At the r2SCAN meta-GGA level, MoTiNiAl6 in P2 (at 7.5 GPa) shows a mean atomic volume of 14.2 Å3/atom.

At the DFT (PBEsol) level, AlTaO4 in Cmc2_1 (under biaxial strain of -0.75% in the (001) plane) shows a largest Ta–ligand distance in the first coordination shell of 2.023 angstrom and an εzz (z normal to the (001) plane) of 0.918 %.